Computed values

DFT (r2SCAN) predicts that AuCuSn2 (P-6m2) has a mean atomic volume of 20.7 Å³ per atom. DFT (PBE) predicts that a sheet of AlIn4GaSe6 (remark: doubtful) has an E_vac − E_CBM of 4.34 eV. DFT (PBE) gives a neutral Mo vacancy (next to 3 S and 3 Te) in TiMo3S4Te4 (P3m1) (36-atom cell, from the pure elements) (remark: doubtful: it includes the strain energy of another functional's geometry) a defect formation energy of 3.51 eV. PBE+D3(BJ) predicts that In2GaAlSb3As (Amm2) has a mean atomic volume of 30.6 Å³ per atom.